First-principles data

CuInSTe [R3m, #160] by PBEsol (remark: without LO-TO splitting) => highest Γ-point phonon frequency 269 cm⁻¹
Ca4Te3Se [Pm-3m], Sb substituting for Se, 1 in 4 by LDA (remark: doubtful: the moment doesn't fit the electron count, so bands are partly filled on this k-mesh) => net magnetic moment of the simulation cell (spin only) 0.776 Bohr magnetons, maximum local spin moment 0.161 Bohr magnetons
MgCd₃O₄ [Pm3̄m, #221] by PBEsol => ΔEf -1.43 eV atom⁻¹
InAl2P2As [Imm2], (100) surface, 8.0 Å film by PBEsol => computed minimum direct band gap 1.465 eV
MoPt2-type VNi₂, (100) facet, 6.2 Å film by r²SCAN => vacuum work function 4.41 eV
In5P3Sb2 [R3m], (11-20) surface, 8.7 Å film by PBEsol => valence band maximum below the vacuum level 4.92 eV
Ge2SbAuTe5 [P3m1], Bi substituting for Ge (site 1 of 2), 1 in 8 by PET-OMat-S (machine-learned potential) (remark: doubtful: it includes the strain energy of another functional's geometry) => ΔE_sub -0.05 eV
AgIn [P6̄m2, #187], (112̄0) facet, 4.8 Å film by LDA (remark: doubtful) => density of states N(E) averaged over approximately EF ± 0.2 eV 0.542 states/eV per atom